Calculated properties

At the r2SCAN+rVV10 level, a gain peak (mostly the Si-H stretch of SiH bonded to three Si; the lower in wavenumber of 2 such) in the infrared difference spectrum (after less before, reacting groups only, field normal to the surface, 20 cm-1 line width) of the step Si-H* + Hf(NEtMe)4 → Si-Hf(NEtMe)3* + HNEtMe on Si(111), with one H on each top Si atom (1.2 nm² cell) (remark: not checked against measurements; this method's intensities are noisy on Si and Ge, and weak ones by twofold or more; the product may have lower forms) shows a gain in integrated IR intensity per cell, taken as that of one line of matching height of 22 km/mol. According to r2SCAN+rVV10, a gain peak (mostly the antisymmetric deformation of CH3 bonded to In) in the infrared difference spectrum (after less before, reacting groups only, field normal to the surface, 20 cm-1 line width) of the step O-H* + InMe3 → O-InMe2* + CH4 on low-cristobalite SiO$_{2}$(101) (single-silanol coverage: 4.9 nm⁻²) (supercell cross-section 1.6 nm²) (remark: not checked against measurements; the product may have lower forms) has a gain in integrated IR intensity per cell, taken as that of one line of matching height of 2.5 km/mol.